First-principles data

clean wurtzite ZnO(10$\bar{1}$0), surface Zn atom (bonded to 3 O, and to F of the adsorbate; 1.0 Å below the adsorbate-free surface's top heavy atom; Zn-O 1.92 to 1.97 Å, Zn-adsorbate F 1.97 Å) beside the adsorbed product of the step WF5* → WF4* + F* (earlier: WF6 dissociates at its bond to F), surface coverage 0.75 nm⁻²
functional: r2SCAN ΔSCF on r2SCAN+rVV10 geometries
remark: its lab check passed, but had no case like this; the product may have lower forms
XPS chemical shift of Zn 2p3/2 from the substrate component: 0.83 eV
ΔBE_initial(Zn 2p3/2) vs. substrate peak: 0.60 eV
final-state (screening) contribution to the Zn 2p3/2 binding energy shift from the substrate line: 0.23 eV